First-principles data

r2SCAN ΔSCF on r2SCAN+rVV10 geometries run on (111) surface of iridium with 25% of its fcc hollows occupied by oxygen in a 2×2 superstructure, surface Ir atom (bonded to O and 9 Ir, and to C of the adsorbate; 1.0 Å below the adsorbate-free surface's top heavy atom) beside intact adsorbed CoCp(CO)2, adsorbate coverage of 0.98 per nm² (remark: its lab check passed, but had no case like this; at best metastable, as a reacted form is lower; a bond of the surface opens) finished: core-level Ir 4f7/2 binding energy (from the Fermi level, calibrated to one measured line) = 61.07 eV, core-level Ir 4f7/2 binding-energy shift (relative to the substrate's own line) = 0.26 eV, initial-state part of the Ir 4f7/2 shift (relative to the substrate's own line) = 0.08 eV, final-state (screening) part of the Ir 4f7/2 shift (relative to the substrate's own line) = 0.18 eV